Simulation summary

When B incorporated on the Si sublattice (site 3 of 6) in SiGe [No. 156] (1/18 substitution) is calculated with DFT (LDA), the a-axis length is 3.868 Å, the lattice parameter c is 18.90 Å, the average bond length at the dopant site (4 nearest neighbors) is 2.075 Å and the lattice volume change on a per-atom basis is -2.529 %.
We ran r2SCAN+D3(BJ) on Cl incorporated on the Se sublattice (site 2 of 4) in TaMoSe4 [No. 164] (1/24 substitution) and found that its electronic DOS in a window of about ±0.4 eV centered on the Fermi energy is 0.299 states/eV per atom.